Calculated properties

Within DFT-r2SCAN, MgP2O6 (space group C2/c) (at 300 K) is found to have a percentage ratio of third-order to harmonic forces under classical thermal sampling of 13, a four-phonon percentage of the total scattering rate of heat-carrying phonons of 25 and a percentage contribution of tunneling to thermal conductivity of 24.

2H-Te2W (at 300 K) was studied in r2SCAN+rVV10, where its κL along a equals 26 W/mK, its b-axis lattice thermal conductivity equals 26 W/mK and its lattice part of the thermal conductivity along c equals 2.3 W/mK.